monoclinic ordered Ga₀.₂₅Al₀.₇₅N [Cm], -1% biaxial strain in the (001) plane
functional: r²SCAN
effective mass of electrons: 0.29 m0

ScGaN2 [R-3m]
functional: GGA-PBEsol
effective mass of electrons: 0.49 m0